{"compound": "Pt₄BiSb₃Se₄", "space_group": "Cm", "method": "GGA-PBEsol", "formation energy per atom [eV per atom]": -0.41}
{"compound": "Ba₂La₆Te₃S₅", "space_group": "Imm2", "method": "SevenNet-l3i5 (machine-learned potential)", "formation energy per atom [eV per atom]": -1.83}
{"compound": "Nb₄InC₂P", "space_group": "P6̄m2", "method": "TM", "remark": "doubtful: it includes the strain energy of another functional's geometry", "formation energy per atom [eV per atom]": -0.74}
{"compound": "BaSrGeO4", "space_group": "P21/m", "method": "MS-PBEl", "remark": "doubtful: it includes the strain energy of another functional's geometry", "formation energy per atom [eV per atom]": -2.47}
{"compound": "Cs2Rb2Ag3AuS2Se2", "space_group": "P1", "method": "AM05", "remark": "doubtful: it includes the strain energy of another functional's geometry", "formation energy per atom [eV per atom]": -0.73}
{"compound": "TaRh", "space_group": "Pmma", "method": "r²SCAN", "formation energy per atom [eV per atom]": -0.49}
{"compound": "BaPbHfNbO₆", "space_group": "F4̄3m", "method": "LDA", "remark": "doubtful: it includes the strain energy of another functional's geometry", "formation energy per atom [eV per atom]": -3.00}
{"compound": "Ni2Se3", "space_group": "R-3c", "method": "AM05", "remark": "doubtful: it includes the strain energy of another functional's geometry", "formation energy per atom [eV per atom]": -0.22}
{"compound": "PbTaNbV₂O₁₁", "space_group": "R3m", "method": "WC", "remark": "doubtful: it includes the strain energy of another functional's geometry", "formation energy per atom [eV per atom]": -2.60}
{"compound": "Y₃CuSiS₇", "space_group": "P6₃", "method": "MACE-MPA-0+D3(BJ) (machine-learned potential)", "formation energy per atom [eV per atom]": -1.69}
{"compound": "ScV₃Ir₁₂", "space_group": "Im3̄m", "method": "PET-OMat-S (machine-learned potential)", "formation energy per atom [eV per atom]": -0.53}
{"compound": "Ga2BN3", "space_group": "Imm2", "method": "PET-OMat-S (machine-learned potential)", "formation energy per atom [eV per atom]": -0.56}
{"compound": "RhNi₃Se₈", "space_group": "P3̄m1", "system": "sheet, thickness 1 layer", "method": "r2SCAN+rVV10", "formation energy per atom [eV per atom]": -0.25}
{"compound": "In₂Te", "space_group": "Cmcm", "measured": "In2Te (phase not stated): formation enthalpy = -19 kcal/mol (298 K)", "method": "GGA-PBEsol", "formation energy per atom [eV per atom]": -0.16}
{"compound": "La₃In₃Sc₂O₁₂", "space_group": "R3", "method": "GGA-PBEsol", "formation energy per atom [eV per atom]": -2.77}
{"compound": "TiNiGeSi", "space_group": "Pmn2₁", "method": "LDA", "remark": "doubtful: it includes the strain energy of another functional's geometry", "formation energy per atom [eV per atom]": -0.49}